Calculated properties

1T-iridium ditelluride / vdW-DF-cx / exfoliation energy (E_exf) 52.7 meV Å⁻²
Ti2Mn3Ge (space group No. 194) / DFT (r2SCAN) / formation energy -0.29 eV per atom
Ag2CdSnS4 (space group No. 121), face: (0 0 1) / r2SCAN+rVV10 / ⟨γ⟩_Wulff 0.55 J/m^2 / dominant facet family's share of the equilibrium crystal shape (ECS) area 29 % / flatness of the crystal's equilibrium form 1.41 / elongation of the equilibrium crystal habit 1 / sphericity Ψ of the equilibrium particle shape 0.93 / formation energy of a 5 nm nanoparticle -0.326 eV per atom
SrLaFeO4 (space group P4/nmm) / r2SCAN+U / rigidity modulus 72 GPa / Young's modulus E 185 GPa
Rb3Pt4Tl4 (space group No. 217) / r2SCAN+rVV10 / cell volume per atom 27.3 Å³ per atom
V5Mo4Al (space group No. 123) / r2SCAN+rVV10 / elongation of the equilibrium crystal habit 1 / flatness of the crystal's equilibrium form 1.22 / ⟨γ⟩_Wulff 2.903 J/m^2 / formation energy of a 5 nm nanoparticle 0.176 eV per atom / sphericity Ψ of the equilibrium particle shape 0.94
YSc2O4 (130) (space group No. 63) / DFT (r2SCAN) / non-dissociative H2 adsorption energy with the r2SCAN functional -0.12 eV
Ni5Pt2 (31-1) (space group No. 12) / DFT (r2SCAN) / non-dissociative H2 adsorption energy with the r2SCAN functional -0.28 eV
BaNi12B6 (space group No. 166) / DFT (LDA) / rigidity modulus 105 GPa / Young's modulus E 267 GPa
CuTaO3 (space group R-3c) / DFT (r2SCAN) / rigidity modulus 74 GPa / Young's modulus E 201 GPa
wolframite InTaO4 (space group P2/c) / a search for hops corrected in HSE06 (with a learned potential, which alone relaxed some or all structures) / HSE06 3D percolation barrier for interstitial H migration 0.915 eV
Sr2RhZn (space group No. 11) / DFT (r2SCAN) / cell volume per atom 28.3 Å³ per atom